O-vacancy defect near the interface of an amorphous Al2O3 film on amorphous InGa3Zn2O8 (at a depth of 4.9 Å in amorphous InGa3Zn2O8 from interface 1) was studied in TASK (remark: one site in one model; shallow levels aren't counted; a lower structure may be missing), where its stable charge state at the a-InGa3Zn2O8 VBM equals 2 e and its stable charge state at the CBM of amorphous InGa3Zn2O8 equals 0.00 e.

Within HISS, V_O–N complex near the a-HfO2/a-InGa3Zn2O8 interface (at a depth of 0.2 Å in amorphous HfO2 from interface 1) (remark: one site in one model; shallow levels aren't counted; the passivant doesn't stay bonded at the defect; includes a wider rearrangement of the stack) is found to have a stable charge state at the a-InGa3Zn2O8 VBM of 4 e and a stable charge state at the CBM of amorphous InGa3Zn2O8 of -1 e.